Sr₂AlIrO₆ in Fm-3m by r2SCAN meta-GGA => elastic constant C11 316 GPa, elastic constant C12 126 GPa, elastic constant C44 106 GPa